First-principles data

Crystal & Space group & System & Theory & Remark & Result \\
\hline
tetragonal RuNi3CuAl5 & P4mm, tetragonal & - & DFT (r2SCAN) & - & electronic density of states near the Fermi level (within about 0.2 eV) 0.305 states/eV per atom \\
tetragonal Sr2NbTiO6 & P4/mmm, tetragonal & - & WC & - & electronic density of states near the Fermi level (within about 0.2 eV) 0.183 states/eV per atom \\
NaTl-type LiGa & - & - & DFT (r2SCAN) & - & electronic density of states near the Fermi level (within about 0.2 eV) 0.133 states/eV per atom; Hill shear modulus 36.34 GPa; Young's modulus E in the Hill approximation 87.59 GPa; C11 77.40 GPa; C12 35.56 GPa; C44 52.59 GPa \\
WTiO4 & Cmmm & +2% biaxial strain in the (010) plane & DFT (PBE) & - & electronic density of states near the Fermi level (within about 0.2 eV) 0.692 states/eV per atom; energy relative to the unstrained structure 15.02 meV atom⁻¹; direction-averaged in-plane stress σip (positive for tension) 10.63 GPa \\
Al2Se2Te & R3m & - & r²SCAN+rVV10 & - & electronic density of states near the Fermi level (within about 0.2 eV) 0.190 states/eV per atom \\
TaMoO4 & - & 2D sheet, +1.5% biaxial strain in its plane & RPBE & - & electronic density of states near the Fermi level (within about 0.2 eV) 0.280 states/eV per atom \\
trigonal Ti2TaCu3 & P3m1, trigonal & - & DFT (PBE) & - & electronic density of states near the Fermi level (within about 0.2 eV) 1.014 states/eV per atom \\
monoclinic Pt3Ni3Ge2Si & Pm, monoclinic & -4.5% biaxial strain in the (001) plane, other dimensions held & DFT (PBEsol) & - & electronic density of states near the Fermi level (within about 0.2 eV) 0.227 states/eV per atom; energy relative to the unstrained structure 87.46 meV atom⁻¹; direction-averaged in-plane stress σip (positive for tension) -25.84 GPa \\
orthorhombic FeB & Pnma, orthorhombic & no spin & DFT (PBEsol) & - & electronic density of states near the Fermi level (within about 0.2 eV) 1.282 states/eV per atom; energy difference E − E(FM start) 92.03 meV per Fe atom \\
HfSi & Cmmm & - & DFT (PBEsol) & - & electronic density of states near the Fermi level (within about 0.2 eV) 0.425 states/eV per atom \\
orthorhombic LaTiSi2 & Pmn2_1, orthorhombic & +1% biaxial strain in the (001) plane & DFT (r2SCAN) & - & electronic density of states near the Fermi level (within about 0.2 eV) 0.616 states/eV per atom \\
Ir & - & - & DFT (PBE) & - & electronic density of states near the Fermi level (within about 0.2 eV) 0.902 states/eV per atom; ⟨vF⟩ 7.971 10⁵ m/s \\
ZrTiS2Se2 & - & sheet, +2% uniaxial strain along a shortest lattice vector & DFT (PBE) & doubtful & electronic density of states near the Fermi level (within about 0.2 eV) 0.093 states/eV per atom \\
trigonal PbSi3C2Ge2 & P3m1, trigonal & on the lattice of SnSi3C2Ge2 & SCAN & - & electronic density of states near the Fermi level (within about 0.2 eV) 0.204 states/eV per atom \\
trigonal PtOTe & P3m1, trigonal & - & PBE+rVV10L & doubtful & electronic density of states near the Fermi level (within about 0.2 eV) 0.107 states/eV per atom \\
NbSSe & - & 2D sheet & DFT (PBE) & - & electronic density of states near the Fermi level (within about 0.2 eV) 0.939 states/eV per atom; average in-plane Young's modulus Y2D 84.22 N/m \\
tetragonal CaRuO2S & P4/mmm, tetragonal & - & AM05 & - & electronic density of states near the Fermi level (within about 0.2 eV) 0.544 states/eV per atom \\
SrNi2As2 & I4/mmm & - & DFT (PBE) & - & electronic density of states near the Fermi level (within about 0.2 eV) 0.640 states/eV per atom \\
tetragonal ordered Ta0.5Nb0.5C & P4/mmm, tetragonal & - & DFT (PBEsol) & - & electronic density of states near the Fermi level (within about 0.2 eV) 0.332 states/eV per atom; ⟨vF⟩ 8.660 10⁵ m/s \\
HfSnTe3S & Pm & +4.5% shear strain between [010] and [100] & rev-vdW-DF2 & doubtful & electronic density of states near the Fermi level (within about 0.2 eV) 0.222 states/eV per atom \\
trigonal ordered Sn0.25Ge0.75 & P3m1, trigonal & - & DFT (LDA) & doubtful & electronic density of states near the Fermi level (within about 0.2 eV) 0.088 states/eV per atom \\
tetragonal Au2Cu2InSn & I4mm, tetragonal & - & DFT (PBE) & - & electronic density of states near the Fermi level (within about 0.2 eV) 0.307 states/eV per atom \\
rhombohedral V2WNb2C5 & R-3m, rhombohedral & -2% biaxial strain in the (0001) plane & DFT (PBEsol) & - & electronic density of states near the Fermi level (within about 0.2 eV) 0.473 states/eV per atom; energy relative to the unstrained structure 14.08 meV atom⁻¹; direction-averaged in-plane stress σip (positive for tension) -11.61 GPa \\
hexagonal PtAg & P-6m2, hexagonal & +2.25% uniaxial strain along [0001] & DFT (r2SCAN) & - & electronic density of states near the Fermi level (within about 0.2 eV) 0.376 states/eV per atom; ⟨vF⟩ 9.282 10⁵ m/s; energy relative to the unstrained structure 4.817 meV atom⁻¹; uniaxial tensile stress (negative in compression) 4.421 GPa \\